Computed values

| Compound | Symmetry | Theory | Mass density [g cm⁻³] | Energy relative to the most stable decomposition products [meV per atom] | Atomisation energy per atom [eV/atom] |
|---|---|---|---|---|---|
| CuPdCl₄ | #55 | r2SCAN+rVV10 | 3.87 | 33 | 3.03 |